Computed values

r²SCAN+rVV10 predicts that bcc Nb(100) deposited on tetragonal SnO<sub>2</sub>(110), lattice match 2 (remark: this method failed a lab check: work of separation) has an ideal work of separation (W<sub>sep</sub>) of 3.36 J/m^2.
r²SCAN+rVV10 gives smithsonite (ZnCO3) [R-3c] a work of adhesion to Ag(111) (r2SCAN+rVV10) of 0.49 J/m^2.
r²SCAN+rVV10 with HSE06 band edges predicts that a trigonal ZrTe<sub>2</sub>(0001)/orthorhombic BaGeO<sub>3</sub>(001) Schottky contact (remark: this method failed a lab check: a barrier's change between two metals on one substrate) has an n-type Schottky barrier height of 3.53 eV and a p-type Schottky barrier height of 1.97 eV.
HSE06 + SOC predicts that the interface of Si with Si<sub>1−x</sub>Ge<sub>x</sub> (x = 0.3125), strained to Si (001) has a conduction band offset (second layer relative to the first layer) of 0.0992 eV, a valence band offset (first layer relative to the second layer) of -0.326 eV, a calculated energy gap of the first layer of 1.12 eV and a calculated energy gap of the second layer of 0.896 eV.
r²SCAN+rVV10 with HSE06 band edges predicts that F-43m TaRuSb(110) on Fd-3m Gd2Ti2O7(110) (remark: 4f levels left out) has a valence band offset (film relative to the substrate) of 3.67 eV and a conduction band offset (film relative to the substrate) of 0.428 eV.
r²SCAN+rVV10 gives Fm-3m Al(110) on C2/c YNbO4(010) (remark: this method failed a lab check: work of separation) an ideal work of separation (W<sub>sep</sub>) of 0.796 J/m^2.
r²SCAN+rVV10 with HSE06 band edges predicts that a hexagonal Re(0001)/rhombohedral KNdTe<sub>2</sub>(0001) Schottky contact (remark: this method failed a lab check: a barrier's change between two metals on one substrate; 4f levels left out) has an n-type Schottky barrier height of 1.77 eV and a p-type Schottky barrier height of -0.185 eV.
r2SCAN predicts that orthorhombic Rb<sub>2</sub>HfS<sub>3</sub> [Pnma] has a bulk modulus B of 26 GPa.
r²SCAN+rVV10 gives monoclinic SrBi<sub>2</sub>O<sub>4</sub>(100) deposited on tetragonal ZrO<sub>2</sub>(001) an ideal work of separation (W<sub>sep</sub>) of 0.591 J/m^2, a shortest interfacial contact distance of 2.06 Å and an interface dipole potential of -2.12 eV.
r²SCAN+rVV10 with HSE06 band edges predicts that the perovskite CaSnO<sub>3</sub>(001)/tetragonal AlGaAs<sub>2</sub>(100) [zincblende (110)] heterojunction has a valence band offset (film relative to the substrate) of -3.17 eV and a conduction band offset (film relative to the substrate) of -0.708 eV.
r²SCAN+rVV10 gives P-3m1 BaMg2Bi2(0001) on Fm-3m HfO2(111) an ideal work of separation (W<sub>sep</sub>) of 0.751 J/m^2, a shortest interfacial contact distance of 1.99 Å and an interface dipole potential of 0.293 eV.
r²SCAN+rVV10 predicts that cubic NaBr(100) deposited on cubic InAs(110) has an ideal work of separation (W<sub>sep</sub>) of 0.309 J/m^2, a shortest interfacial contact distance of 2.94 Å and an interface dipole potential of -0.705 eV.
HSE06 + SOC predicts that GaAs/In0.75Ga0.25As on In0.375Ga0.625As(110) has a conduction band offset (second layer relative to the first layer) of -0.164 eV, a valence band offset (first layer relative to the second layer) of -0.0960 eV, a calculated energy gap of the first layer of 0.753 eV and a calculated energy gap of the second layer of 0.493 eV.
As measured, the interface of SrTiO3 with BaTiO3 has a valence band offset of 0 eV (in size). a dielectric-dependent hybrid + SOC predicts that the interface of BaTiO<sub>3</sub> with SrTiO<sub>3</sub>, strained to SrTiO<sub>3</sub> (001) has a valence band offset (first layer relative to the second layer) of 0.0691 eV, a calculated energy gap of the first layer of 3.20 eV and a calculated energy gap of the second layer of 3.45 eV.
r²SCAN+rVV10 predicts that B2 TbMg(110) deposited on cubic CdTe(110) has a shortest interfacial contact distance of 2.88 Å and an interface dipole potential of -0.532 eV.
r²SCAN+rVV10 with HSE06 band edges predicts that the orthorhombic Al<sub>4</sub>CO<sub>4</sub>(010)/orthorhombic SnS(100) heterojunction has a valence band offset (film relative to the substrate) of -3.69 eV and a conduction band offset (film relative to the substrate) of 0.285 eV.
a dielectric-dependent hybrid + SOC gives the interface of KNbO<sub>3</sub> with SrHfO<sub>3</sub>, strained to KNbO<sub>3</sub> (001) (remark: this method failed a lab check: barrier for electrons) a conduction band offset (second layer relative to the first layer) of 3.05 eV.
r2SCAN gives monoclinic K<sub>3</sub>AlO<sub>3</sub> [C2/m] a shear modulus of 17 GPa and a Young's modulus of elasticity of 46 GPa.
r²SCAN+rVV10 gives P63/mmc La(0001) on Im-3m Fe(110) an ideal work of separation (W<sub>sep</sub>) of 3.13 J/m^2, a shortest interfacial contact distance of 2.71 Å and a junction contact potential of -1.65 eV.
r²SCAN+rVV10 with HSE06 band edges predicts that the cubic BaO(100)/tetragonal Cu<sub>2</sub>ZnGeSe<sub>4</sub>(001) heterojunction has a valence band offset (film relative to the substrate) of -1.09 eV and a conduction band offset (film relative to the substrate) of 1.34 eV.
r²SCAN+rVV10 gives trigonal Ni<sub>2</sub>In<sub>3</sub>(10-10) deposited on tetragonal BiOCl(001) (remark: this method failed a lab check: work of separation) an ideal work of separation (W<sub>sep</sub>) of 0.371 J/m^2.
r²SCAN+rVV10 with HSE06 band edges predicts that the trigonal CaMg<sub>2</sub>Bi<sub>2</sub>(0001)/monoclinic Ta<sub>2</sub>O<sub>5</sub>(100) heterojunction has a valence band offset (film relative to the substrate) of 5.01 eV and a conduction band offset (film relative to the substrate) of 0.890 eV.
r²SCAN+rVV10 with HSE06 band edges predicts that a hexagonal Mg(0001)/orthorhombic CaTiO<sub>3</sub>(001) Schottky contact (remark: this method failed a lab check: a barrier's change between two metals on one substrate) has an n-type Schottky barrier height of 0.180 eV and a p-type Schottky barrier height of 3.75 eV.
r²SCAN+rVV10 predicts that bcc Li(100) deposited on cubic TbHg(100), lattice match 3 has an ideal work of separation (W<sub>sep</sub>) of 1.65 J/m^2, a shortest interfacial contact distance of 2.51 Å and a junction contact potential of -1.31 eV.